According to LDA, defect chalcopyrite ZnIn₂Te₄ has a reciprocal of the direction-averaged inverse hole effective mass of 0.160 mₑ. According to MACE-MPA-0 (machine-learned potential), SnC (space group P3m1) has an atomic volume of 16.9 A^3/atom. According to PBE, a (110)-cut slab of LiSi₂N₃ (slab thickness of about 9 Å, surface indexed in the ordered cell) has a calculated band gap of 3.60 eV. According to r2SCAN, Ge₂SiC (space group Pmm2, no. 25) (remark: doubtful: the cell's symmetry or starting geometry may have kept it from a lower structure) has an electronic density of states near the Fermi level (within about 0.4 eV) of 0.206 states/eV per atom. According to MACE-MPA-0 (machine-learned potential), Y₂PBrCl₂ (space group Pmmm, no. 47) has a Hill-averaged shear modulus G_H of 27.20 GPa, a modulus of elasticity (Hill average) of 69.24 GPa, an ω_max(Γ) of the simulation cell of 243.7 cm⁻¹ and a mixing enthalpy with respect to P4/mmm Y₂PCl₃ and P4/mmm Y₂PBr₃ of 0.120 meV/atom. At the PET-OMat-S (machine-learned potential) level, the C_N defect in delta′-Ti₂N (space group I4₁/amd, no. 141) (1 out of 10) shows a substitutional energy of 2.02 eV. According to PBEsol, the Pb_Sn defect in potassium tin oxide KSnO₃ (space group P4mm, no. 99) (x_Pb = 12.5%) (remark: doubtful) has an electronic density of states near the Fermi level (within about 0.4 eV) of 0.740 states/eV per atom. At the PBEsol+D3 level, K₂BiSbO₆ (space group R3, no. 146) shows a Hill-averaged shear modulus G_H of 27.54 GPa, a modulus of elasticity (Hill average) of 72.30 GPa, an ω_max(Γ) of the simulation cell of 596.5 cm⁻¹, a mixing enthalpy with respect to R3̄ KSbO₃ and R3̄ KBiO₃ of 1.244 meV/atom, a VRH Poisson's ratio of 0.313 and a longitudinal sound speed in the polycrystalline material of 4.451 km s⁻¹. According to PBEsol, intermetallic TaWMo₂ (space group Fm3̄m, no. 225) has an electronic density of states near the Fermi level (within about 0.2 eV) of 0.462 states/eV per atom and a ⟨v_F⟩ of 7.222 10⁵ m/s. At the LDA level, the neutral V_H defect in rock-salt LiH (54-atom host supercell) shows a calculated largest energy gap near the Fermi level of 1.714 eV and a calculated occupied-unoccupied gap of 0.107 eV. According to PBE+D3(BJ), an atomically thin sheet of TaSnS₂Se₂ (space group Pm, no. 6) (1 monolayer) has an enthalpy of formation of -0.57 eV per atom. According to HSE06@PBE, the rubidium sulfide Rb₂S₃ (space group Cmc2₁, no. 36) has a calculated band gap of 2.32 eV. At the LDA level, an atomically thin sheet of 1T-HfS₂ (1 monolayer) (remark: doubtful: it includes the strain energy of another functional's geometry) shows an enthalpy of formation of -1.65 eV per atom. At the SCAN level, SrCaBr₂Cl₂ (space group R3m, no. 160) (remark: doubtful: it includes the strain energy of another functional's geometry) shows a mixing enthalpy with respect to R3̄m SrCaCl₄ and R3̄m SrCaBr₄ of 15.88 meV/atom. At the PBEsol level, the Cd_In defect in intermetallic HgIn₂ (space group I4/mmm, no. 139) (x_Cd = 10%) shows an electronic density of states near the Fermi level (within about 0.4 eV) of 0.410 states/eV per atom. At the WC level, the neutral Hᵢ defect in titanium hydride TiH (space group Fm3̄m, no. 225) (54-atom cell, H-rich growth conditions) (remark: doubtful: it includes the strain energy of another functional's geometry) shows a defect formation energy of -0.53 eV. According to PBEsol, AgBiOTe(1 0 0) (space group P4/nmm, no. 129) (6.1 Å thick layer) has an average nearest-neighbour interatomic distance of 2.480 Å, a separation of the film's two opposite outermost atomic planes of 4.619 Å and a minimum interatomic distance of 2.140 Å. At the r2SCAN level, the neutral Oᵢ defect in hafnium zirconium titanium silicide HfZr₂TiSi₄ (space group Pm, no. 6) (32-atom host supercell) shows a maximum host-atom displacement of 0.179 Å. At the r2SCAN+D3(BJ)-ATM level, the neutral V_S defect (site 4 of 4) in Sn₄S₅TeSe₂ (space group Cm, no. 8) (24-atom host supercell) shows an electronic density of states near the Fermi level (within about 0.4 eV) of 0.103 states/eV per atom. At the PBEsol level, intermetallic NiCuAl (space group P3m1, no. 156) shows an enthalpy of formation of -0.14 eV per atom. According to PBEsol, the tantalum phosphide TaP (space group P6̄m2, no. 187) has an enthalpy of formation of -1.02 eV per atom. According to revTPSS, Ga₂Al₃P₂As₃ (space group Cm, no. 8) has a calculated largest energy gap near the Fermi level of 1.466 eV and a calculated occupied-unoccupied gap of 1.466 eV. According to r2SCAN, a (0 1 0) slab of magnesium cadmium zinc telluride Mg₂CdZn₂Te₅ (space group Imm2, no. 44) (6.7 Å thick layer) has an electron affinity χ of 3.41 eV. At the PBEsol level, a sheet of CrOCl shows a highest spin magnetic moment among all atomic sites of 2.375 μB. At the PET-OMat-S (machine-learned potential) level, the Si_Ga defect in indium gallium aluminum antimonide In₂GaAlSb₄ (space group R3m, no. 160) (1 out of 4) shows a substitutional energy of 1.05 eV. At the MACE-MPA-0 (machine-learned potential) level, intermetallic Fe₂Co₃ (space group I4/mmm, no. 139) shows an enthalpy of formation of -0.02 eV per atom. According to PBEsol, NaLiAg2Cl4 (space group Pmm2) has a mean nearest-neighbour (NN) distance of lithium for a coordination number of 6 of 2.663 Å. According to LDA, the Pb_Bi defect in BiSbS₂I₂ (space group Pmc2₁, no. 26) (1 out of 4) (remark: doubtful: it includes the strain energy of another functional's geometry) has a substitutional energy of 0.48 eV. At the PBEsol level, a (112̄0) slab of gallium vanadium carbide GaVC₂ (space group P3m1, no. 156) (6.7 Å thick layer) shows an average nearest-neighbour interatomic distance of 1.863 Å, a separation of the film's two opposite outermost atomic planes of 6.459 Å and a minimum interatomic distance of 1.365 Å. At the PBEsol level, Sn₂CGe(112̄0) (space group R3m, no. 160) (3.9 Å thick layer) shows a γ_surf of 0.56 J/m². At the PBEsol level, the cobalt nickel oxide CoNi₂O₃ (space group P3̄m1, no. 164) shows a total magnetic moment per atom of 0.86 Bohr magnetons per atom. At the r2SCAN+D3(BJ) level, ordered ZrSe₁.₂₅S₀.₇₅ (space group P1, no. 1) shows a calculated band gap of 0.73 eV.